DFT results

| formula | space group | functional | avg. Im ε_inter for λ from 800 to 2500 nm |
|---|---|---|---|
| Au₈Ga | Immm | r2SCAN | 35 |
| ThRh₂Ga | P6₃/mmc | r2SCAN | 36 |
| Sr₂PtGe₂ | C2/m | r2SCAN | 22 |
| BaZn2AlSi | I4mm | r2SCAN | 22 |
| CoIr | Pmmn | r2SCAN | 52 |
| Mn₄GaGeC₂ | P6̄m2 | r2SCAN | 33 |
| HfRh6Ge4 | P-6m2 | r2SCAN | 35 |
| Rh2CuGe | P4/mmm | r2SCAN | 29 |
| Sc₄BiP₃ | P6₃/mmc | r2SCAN | 17 |
| LaMgNi₂Ge₂ | P3̄m1 | r2SCAN | 23 |
| La₄IrSn₃ | Pmm2 | r2SCAN | 27 |
| LaRuSi₂ | P2₁/m | r2SCAN | 22 |
| SrPd₂Pt₃ | P6/mmm | r2SCAN | 40 |
| SrCaNi₂In₄ | Amm2 | r2SCAN | 29 |
| Y4PdPS2 | P2/m | r2SCAN | 22 |
| ErIr₃B₂ | P6/mmm | r2SCAN | 31 |